TaNb6Ag (Pm-3); PBEsol; cell volume per atom: 17.7 Å³/atom
Sr2AuAl (R3m), on the lattice of Sr2PdAl; r2SCAN; out-of-plane (c-axis) ρλ product: 36.08 10⁻¹⁶ Ω m²
A15 Cr3Pt (Pm-3n), at 1.5 GPa; r2SCAN (remark: without LO-TO splitting); maximum zone-center phonon frequency (no LO-TO splitting): 259 cm-1
CaCd5P4 (P-3m1); PET-OMat-S (machine-learned potential); cell volume per atom: 22.4 Å³/atom
AgBiOSe (P4/nmm); optB86b-vdW (remark: doubtful: it includes the strain energy of another functional's geometry); formation enthalpy: -0.73 eV/atom
BaPtSn3 (I4mm); r2SCAN+rVV10; mean density of states in a window of roughly ±0.2 eV centred on EF: 0.316 states/eV per atom
2H-tantalum disulfide (P6_3/mmc), -1.5% uniaxial strain along [1-100]; rev-vdW-DF2; computed band gap: 0.00 eV
LaZr2NbO8 (I-4); r2SCANh; computed minimum direct band gap: 5.081 eV
BaPd2Sn (R-3m); PBEsol+SOC; mean density of states in a window of roughly ±0.2 eV centred on EF: 0.609 states/eV per atom
Al2Ga2P2AsSb (Pmm2); r2SCAN; lowest optical-branch frequency at the BZ center (negative for an imaginary mode): 74.40 cm-1
diamond cubic tin, +0.8% uniaxial strain along [001]; PET-OMat-S (machine-learned potential); elastic strain energy: 0.237 meV/atom; uniaxial stress (tension positive): 0.240 GPa
HfRu3B (Pm-3m); PBEsol; ν (Hill average): 0.252; longitudinal wave velocity of the polycrystalline aggregate: 6.243 km/s; transverse wave speed cT in a polycrystalline solid: 3.595 km/s; Debye temperature from elastic constants: 499.1 K
LaAgMgAl4 (P4/mmm), on the lattice of LaAgMgIn4; SOGGA (remark: without LO-TO splitting); maximum zone-center phonon frequency (no LO-TO splitting): 232 cm-1
Ca2Al3SnGe4 (Cm); r2SCAN; mean density of states in a window of roughly ±0.4 eV centred on EF: 0.202 states/eV per atom; maximum zone-centre vibrational frequency of the computational cell: 315.9 cm-1
Sc4Au4Sn3Ge (P-43m); r2SCAN; cell volume per atom: 21.9 Å³/atom
Rb2BaSnI6 (R3); PBEsol; formation enthalpy: -1.45 eV/atom
Cs2ThBr2Cl3I (Fmm2); HISS; computed band gap: 5.12 eV
BaPdSiGe2 (I4mm), +1% biaxial strain in the (100) plane; LDA; mean density of states in a window of roughly ±0.2 eV centred on EF: 0.368 states/eV per atom; elastic strain energy: 1.765 meV/atom; mean in-plane stress σ∥ (positive = tensile): 1.418 GPa
AgGeSiAs2P (P1); AM05; mean density of states in a window of roughly ±0.4 eV centred on EF: 0.179 states/eV per atom
Mg2Sn (magnesium stannide) (P6_3/mmc), on the lattice of Mg2Ga; PBEsol; ρ(300 K): 7.0 micro-ohm cm
LiSr2AgO4 (P4/mmm); HSEsol; computed band gap: 2.44 eV
CaHfV2O8 (I-4m2); LDA+U; computed band gap: 2.72 eV
Mg2AuGaSe4 (I-42m), at 6 GPa; PBEsol (remark: without LO-TO splitting); maximum zone-center phonon frequency (no LO-TO splitting): 330 cm-1
AuCu2Zn (Pmmm); PET-MAD-S 1.6 (machine-learned potential); lowest optical-branch frequency at the BZ center (negative for an imaginary mode): 84.58 cm-1
BaLa (P-3m1), on the lattice of BaSr; WC; mean density of states in a window of roughly ±0.2 eV centred on EF: 1.909 states/eV per atom
LuCoIrGe2 (I-4m2), on the lattice of LaCoIrGe2; HISS; computed band gap: 0.00 eV
CsKAsF6 (P3m1); HSE06; mean density of states in a window of roughly ±0.2 eV centred on EF: 0.450 states/eV per atom; G_VRH: 6.50 GPa; isotropic Young's modulus in the Voigt–Reuss–Hill (VRH) scheme: 16.40 GPa; c11: 29.90 GPa; c12: 11.68 GPa; c13: 6.98 GPa
Ta3TiMo2 (P4/mmm); PBEsol (remark: without LO-TO splitting); maximum zone-center phonon frequency (no LO-TO splitting): 231 cm-1
N (nitrogen) (P4_2/mnm); PBEsol+D3; cell volume per atom: 19.3 Å³/atom
ScIn2GaN4 (C2/m), +3% biaxial strain in the (010) plane; r2SCAN; maximum first-shell bond length around gallium: 2.344 Å; strain perpendicular to the (010) plane: -1.520 %
BeS (beryllium sulfide) (P4_2/mnm), +1% uniaxial strain along [001], other dimensions held; r2SCAN; elastic strain energy: 0.859 meV/atom; uniaxial stress (tension positive): 1.942 GPa
V2WMo (Fm-3m), at 3 GPa; HSEsol; mean density of states in a window of roughly ±0.2 eV centred on EF: 0.579 states/eV per atom; average band velocity magnitude at EF: 7.547 10⁵ m/s